{"formula": "aqueous Si-Si bond oxidation reaction SiHF2-SiH3 + H2SO5 (cluster model of silicon)", "case": "3 further explicit waters, etchant at 1 mol/L, its parts already together, multistep oxidation", "xc": "r²SCAN-D4/SMD//B3LYP-D4", "remark": "this method missed its lab check; in ωB97M-V/SMD it lies below a neighboring minimum, so is no barrier from that side", "Gibbs free energy of the first transition state (Si-O bond formation and H transfer) relative to the separated reactants at 25 °C [kJ mol⁻¹]": 35.2}
{"formula": "gaseous Co(SiH3)(CO)3⁺", "case": "doublet, rearranged, cation of: tricarbonyl(silyl)cobalt", "xc": "ωB97X-D3(BJ)", "vibrational zero-point energy [eV]": 1.373}
{"formula": "gas-phase protolysis RuCp2 + CH3SH → Ru(CH3S)Cp + CpH", "xc": "ωB97X-D3(BJ)", "R_Ru–C (reacting bond in reactant 1) [Å]": 2.17, "MBO of the reacting Ru–C bond in reactant 1": 2.44, "Hirshfeld charge q_Ru in reactant 1 [e]": 0.30, "R_H–S (reacting bond in reactant 2) [Å]": 1.34, "Mayer bond order (MBO) of the reactive H–S bond in the second reactant": 0.98}
{"formula": "Ca-substituted, O-deficient nonpolar orthorhombic HfO2 (Pbcn), with Ca on 3.12% of the cation sites, compensating vacancies on 1.56% and uncompensated vacancies on 3.12% of the O sites", "case": "stress-free, one quasi-random Hf31CaO61 cell", "xc": "r²SCAN+rVV10", "average effective coordination number of Ca": 5.0, "average length of bonds to Ca [Å]": 2.285, "average effective coordination number of Hf": 5.6, "average length of bonds to Hf [Å]": 2.076, "average effective coordination number of O": 2.9, "average length of bonds to O [Å]": 2.079}
{"formula": "perovskite BaZrO3 with 1 Y for Zr and 1 F for O in 8 formula units", "case": "lowest arrangement found, stress-free, space group Cm", "xc": "PBEsol", "remark": "not checked against measurements", "min. optical phonon freq. at Γ (40 atoms/cell, no NAC) [1/cm]": 40, "highest optic-mode wavenumber at the Brillouin-zone centre (cell of 40 atoms, LO–TO splitting omitted) [1/cm]": 773}
{"formula": "pristine Pt(111)", "case": "ordered monolayer of the carboxylic acid C7HF5O2 (R-COOH → RCOO* + ½ H2, R = pentafluorophenyl), 3.75 molecules per nm², 2 per cell", "xc": "optB88-vdW on rev-vdW-DF2 geometries", "remark": "not checked against measurements; noisy by about 0.05 eV", "Φ_bare [eV]": 5.99}
{"formula": "Pd adatom on Au(111)", "xc": "RPBE", "remark": "the same calculation in r2SCAN+rVV10 missed its lab check on metal adatoms", "adsorption energy relative to the free atom (negative = bound) [eV]": -2.268}
{"formula": "hydroxyl-covered β-Ga2O3(010) surface bearing 5.8 terminal and 5.8 bridging OH groups nm⁻²", "case": "reaction OH* + tBuOH → OtBu* + H2O (surface group's replacement), 1.37 nm² cell", "xc": "r²SCAN+rVV10", "d(Ga-O) of the new bond, product [Å]": 1.85}
{"formula": "a-InGaZnO (In:Ga:Zn = 3:1:1)", "case": "O atom (bonded to 3 In and 1 Zn; 2.80 Å from the defect) at an O vacancy holding one H (charge -1; as H on metal; the missing O was bonded to 3 In and 1 Ga; nearest metals Ga at 1.6 Å, In at 1.8 Å, In at 2.3 Å, In at 2.7 Å and In at 3.4 Å)", "xc": "r2SCAN", "remark": "such values missed their lab check; a learned potential made the glass; metals trap two of the electrons, and in HSE06 such forms are almost never as stable as charge +1", "¹⁷O quadrupole coupling constant (C_Q) [MHz]": 2.27, "electric field gradient asymmetry parameter": 0.77}
{"formula": "zircon-type ZrSiO4", "case": "boron-for-silicon substitution (B_Si)", "xc": "DD-RSH-CAM", "remark": "this charge state isn't settled", "nearest-neighbour distance dNN of B (neighbour: O), charge +3 [Å]": 1.32, "off-center displacement of B (charge state +3) [Å]": 0.56}
{"formula": "regular Hf atom (as a self-trapping site) near the interface of amorphous HfO2 on amorphous In3GaZn2O8", "case": "4.0 Å into the amorphous HfO2 from interface 2, at a site bonded to 5 O, Fermi level at the VBM of amorphous In3GaZn2O8", "xc": "HSE06", "remark": "one site in one model; not checked against measurements", "energy to form charge state 0 from the neutral as-built site [eV]": 0.00}
{"formula": "single Bi adatom at a close-packed step of V(110)", "xc": "RPBE", "remark": "the same calculation in r2SCAN+rVV10 missed its lab check on barriers; the adatom is metastable, as it's lower once it enters or rearranges the surface", "terrace hopping barrier, upper terrace [eV]": 0.112, "hop barrier for an adatom attached at the step's foot, moving along the step [eV]": 0.295, "step-descent barrier by hopping, from the upper step edge [eV]": 0.907, "Ehrlich–Schwöbel barrier via hopping (saddle-point energy at the step minus that on the terrace) [eV]": 0.853}